First-principles data

chromium(III) fluoride (CrF3) (space group No. 167), neutral interstitial fluorine, 32-site supercell, μ_Cr at the Cr-rich limit by BLYP (remark: doubtful: it includes the strain energy of another functional's geometry) => formation enthalpy 4.32 eV
WMoS4 (space group P-3m1), neutral W vacancy, 48-atom cell, from the pure elements by PET-OMAD-S+D3(BJ) (machine-learned potential) => formation enthalpy 6.21 eV
GeSi2N4 (space group Cc), neutral N vacancy (site 1 of 4), 28-atom cell, from the pure elements by LDA (remark: doubtful: it includes the strain energy of another functional's geometry) => formation enthalpy 4.93 eV
Na3Cl2I (space group P-3m1), neutral H interstitial, under +2.4% of biaxial strain in the (0001) plane (on the ordered crystal's own axes), 24-atom cell, from the pure elements by PET-OMat-S (machine-learned potential) => formation enthalpy 2.19 eV